First-principles data

1. MAX-phase niobium gallium carbide, Sn replacing Ga (Sn(Ga)), 1 out of 8: r2SCAN+SOC density of states within about 0.4 eV of the Fermi level 0.400 states/eV per atom
2. MgYAl (P-62m), (10-10) surface plane, 19.0 Å thin film: r2SCAN meta-GGA surface energy 1.42 J/m²
3. ordered Cd0.75Hg0.25S (P1), Bi replacing S (Bi(S)) (site 8 of 8), 1 out of 16: HSE12 computed widest gap near the Fermi level 0.211 eV, computed gap between filled and empty levels 0.000 eV
4. DyIr2Si2 (I4/mmm), (100) surface plane, 8.1 Å thin film: GGA-PBEsol work function 4.36 eV
5. FeCo2Pt (I-4m2), (100) surface plane, 7.2 Å thin film: r2SCAN meta-GGA net magnetic moment 1.84 μB per atom
6. SrRh2Ga2 (I4/mmm), (100) surface, 4.3 Å film: r2SCAN meta-GGA (remark: doubtful) density of states within about 0.2 eV of the Fermi level 0.462 states/eV per atom
7. MgHfAs2 (R3m), (11-20) surface, 3.8 Å film: r2SCAN meta-GGA ionization potential 5.24 eV
8. AgCuTl2Cl6 (I4/mmm), (100) surface plane, 6.9 Å thin film: r2SCAN meta-GGA surface energy 0.22 J/m²
9. Ag3Ga2Al6 (R-3m), neutral Ga self-interstitial (Ga(i)), simulation box of 44 atoms: r2SCAN meta-GGA largest shift of a host atom 0.536 Å
10. BaSbP2 (C2/m): WC (remark: doubtful: it includes the strain energy of another functional's geometry) formation energy -0.60 eV per atom
11. Hf4CN (I4_1md), (110) surface plane, 8.0 Å thin film: optB88-vdW computed band gap 0.00 eV
12. Cs2KRbTe6 (Cm): GGA-PBEsol mean electron effective mass 0.58 electron masses
13. Nb2Si (I4/mcm), (100) surface plane, 12.3 Å thin film: HSE06 hybrid DFT work function 3.55 eV
14. MgCd2Te3 (P3m1), Sb replacing Te (Sb(Te)) (site 5 of 6), 1 out of 18: r2SCAN meta-GGA lattice constant a 4.622 Å, lattice constant c 22.55 Å, mean distance from the doped site to its 4 nearest neighbours 2.777 Å, change in volume per atom 0.025 %
15. Ge2VF8 (C2/m), neutral missing F atom (Va(F)) (next to 1 V), relative to the pure elements, supercell of 33 atoms: HSE06+D3(BJ) (remark: doubtful: it includes the strain energy of another functional's geometry) formation energy 3.64 eV
16. GaAlPSb (P3m1), neutral Al antisite on the Ga site (Al(Ga)) (site 3 of 3), relative to the pure elements, supercell of 48 atoms: GGA-PBEsol formation energy -0.05 eV
17. MgCdSeTe (R3m): CAM-B3LYP computed widest gap near the Fermi level 4.256 eV, computed gap between filled and empty levels 4.256 eV
18. W3As5Br (Cm), long dopant–dopant distance: r2SCAN+rVV10 density of states within about 0.4 eV of the Fermi level 0.468 states/eV per atom
19. NbRhNi (Amm2): GGA-PBEsol density of states within about 0.2 eV of the Fermi level 0.623 states/eV per atom
20. BeSiP2 (Pmn2_1): r2SCAN meta-GGA mean electron effective mass 0.34 electron masses
21. Sc2Zn3Si (Fmmm): vdW-DF3-opt2 density of states within about 0.4 eV of the Fermi level 0.554 states/eV per atom
22. PbCdSn2S4 (Pm), isolated sheet, 1L: r2SCAN+rVV10 hole mass (harmonic mean over directions) 0.350 m_e
23. Ca4Ni3Bi8 (P-4m2), neutral missing Ca atom (v(Ca)) (11-fold site), simulation box of 30 atoms: BEEF-vdW density of states within about 0.4 eV of the Fermi level 0.637 states/eV per atom
24. Hf2Co2In (P4/mbm), (100) surface plane, 10.6 Å thin film: r2SCAN+rVV10 surface energy 2.19 J/m²